Simulation summary

Calculations on an intermediate of the gas-phase reaction Zr(N(CH3)2)4 + cyclo[NHSiH2NHSiH2] → Zr(NHSiH2NHSiH2N(CH3)2)(N(CH3)2)3 (singlet, with both the old and the new bonds; second reactant: a molecular model of a silazane ring of two Si; surface modeled: silicon nitride) with ωB97X-D3(BJ) yield a r_Zr–Si (extra reactant–reactant bond) of 2.86 Å, a bond order (Mayer) of the additional Zr···Si bonding interaction between the reactants of 0.19, a r_Zr–H (extra reactant–reactant bond) of 2.38 Å, a bond order (Mayer) of the additional Zr···H bonding interaction between the reactants of 0.17 and a Hirshfeld charge of the first reactant fragment of 0.08 e.
With DFT-r2SCAN, we obtain for the N_O defect in a-Ga-Zn-O (Ga/Zn = 5/1) (Ga–O bond distances of 1.81, 1.87 and 1.96 Å at this oxygen site before the defect is introduced) (remark: a learned potential made the glass; not checked against measurements, and a related check on crystals missed; the RPA puts such levels lower in energy; one site in one model) a transition level (+/−) below E<sub>c</sub> of 1.42 eV.
With HSE06 on r2SCAN+rVV10 geometries, we obtain for Mg-Ti co-doped wurtzite AlN with 16.7% Mg and 16.7% Ti on the cation sites (cell and ions relaxed to zero stress, single Al<sub>32</sub>Mg<sub>8</sub>Ti<sub>8</sub>N<sub>48</sub> SQS cell) (remark: this method missed its lab check) a calculated bandgap energy (counting any defect levels) of 2.74 eV.
Calculations on an H atom (neighbours Zn at 1.71 Å (which has 3 O), Ga at 1.76 Å (4 O); nearest O at 2.45 and 2.56 Å) at an O vacancy holding one H (charge 0; as H on metal; the missing O was bonded to 2 Ga and 2 Zn; nearest metals Zn at 1.7 Å, Ga at 2.1 Å, Zn at 2.4 Å, Ga at 2.5 Å and Ga at 3.5 Å) in amorphous Ga-Zn oxide (Ga:Zn = 2:1) with DFT-r2SCAN (remark: not checked against measurements; a learned potential made the glass; this form is never the stable one in HSE06) yield a ¹H isotropic hyperfine coupling constant of 4.6 MHz, a ¹H A-tensor principal value (smallest by absolute value) of 3.5 MHz, a middle eigenvalue of the ¹H hyperfine matrix (ordered by magnitude) of 3.8 MHz and an A<sub>max</sub>(¹H) (hyperfine principal value of largest magnitude) of 6.4 MHz.